DFT results

Task: estimate the GGA-PBEsol result for C3 Ti2 Zr1 [No. 139].
Answer: density 5.634 g/cm³, mean distance to the nearest neighbour 2.137 Å, lattice constant a 3.148 Å, lattice constant c 13.26 Å and mean distance from the Zr site to its 6 nearest neighbours 2.245 Å

Q: What does GGA-PBEsol give for L12 Ag3Au [No. 221]?
A: The density is 12.97 g/cm³, the mean distance to the nearest neighbour is 2.867 Å, the lattice constant a is 4.055 Å and the mean distance from the Au site to its 12 nearest neighbours is 2.867 Å.

Task: estimate the GGA-PBEsol result for rocksalt lead telluride [No. 225].
Answer: density 8.312 g/cm³, mean distance to the nearest neighbour 3.222 Å, lattice constant a 6.444 Å and mean distance from the Te site to its 6 nearest neighbours 3.222 Å
Experimentally, it has a density of 8.2459 g/cm³ (altaite, 298 K, X-ray) and a = 6.454 Å (fcc, 298 K).

Task: estimate the GGA-PBEsol result for N1 Ru1 W1 [No. 129].
Answer: density 14.55 g/cm³, mean distance to the nearest neighbour 2.296 Å, lattice constant a 2.805 Å, lattice constant c 8.671 Å and mean distance from the W site to its 5 nearest neighbours 2.134 Å

Task: estimate the GGA-PBEsol result for rocksalt barium telluride.
Answer: density 5.239 g/cm³, mean distance to the nearest neighbour 3.476 Å, lattice constant a 6.951 Å and mean distance from the Ba site to its 6 nearest neighbours 3.476 Å
As measured, it has a density of 5.13 g/cm³ (298 K) and a = 6.99 Å (rock-salt, 298 K).

Task: estimate the GGA-PBEsol result for SnSi2 [I41/amd].
Answer: density 5.047 g/cm³, mean distance to the nearest neighbour 2.517 Å, lattice constant a 4.989 Å, lattice constant c 9.246 Å, mean distance from Sn to its 6 nearest neighbours 2.953 Å and mean distance from Si to its 6 nearest neighbours 2.711 Å

Task: estimate the GGA-PBEsol result for N3 Nb2 Ta1 [No. 189].
Answer: density 10.62 g/cm³, mean distance to the nearest neighbour 2.208 Å, lattice constant a 5.078 Å, lattice constant c 2.862 Å and mean distance from the Nb site to its 6 nearest neighbours 2.225 Å

Task: estimate the GGA-PBEsol result for Al3 Mo2 [No. 139].
Answer: density 5.990 g/cm³, mean distance to the nearest neighbour 2.638 Å, lattice constant a 3.309 Å, lattice constant c 13.82 Å and mean distance from the Mo site to its 14 nearest neighbours 2.882 Å

Q: What does GGA-PBEsol give for Be1 Mg3 [No. 194]?
A: The density is 1.860 g/cm³, the mean distance to the nearest neighbour is 2.867 Å, the lattice constant a is 6.016 Å, the lattice constant c is 4.667 Å, the mean distance from Be to its 12 nearest neighbours is 2.938 Å and the mean distance from Mg to its 12 nearest neighbours is 2.966 Å.

Q: What does GGA-PBEsol give for C2 Hf2 N1 Ti1 [No. 164]?
A: The density is 10.93 g/cm³, the mean distance to the nearest neighbour is 2.226 Å, the lattice constant a is 3.173 Å, the lattice constant c is 7.721 Å and the mean distance from the Ti site to its 6 nearest neighbours is 2.208 Å.

Q: What does GGA-PBEsol give for Hf3ZrN4 [Pm-3m]?
A: The density is 12.32 g/cm³, the mean distance to the nearest neighbour is 2.257 Å, the lattice constant a is 4.514 Å and the mean distance from the Zr site to its 6 nearest neighbours is 2.257 Å.

Q: What does GGA-PBEsol give for C2 Hf2 N1 Nb1 [No. 156]?
A: The density is 11.64 g/cm³, the mean distance to the nearest neighbour is 2.242 Å, the lattice constant a is 3.207 Å, the lattice constant c is 7.816 Å and the mean distance from the Nb site to its 6 nearest neighbours is 2.240 Å.